First-principles data

## tetragonal TaCo2Al (110) (space group P4/mmm, No. 123), 9.8 Å slab
r²SCAN results
theoretical band gap: 0.0 eV